| Crystal | System | Functional | Remark | (+2/+1) charge transition level above the VBM of monoclinic HfO2 [eV] | (+1/0) charge transition level above the VBM of monoclinic HfO2 [eV] |
|---|---|---|---|---|---|
| missing O atom with 2 H atoms added, near the boundary of monoclinic HfO2(001) on amorphous SiO2 | 1.5 Å into the monoclinic HfO2 from interface 1 | TASK | one site in one model; a metastable level in HSE06; the same calculation in HSE06 missed its lab check | 4.41 | 2.09 |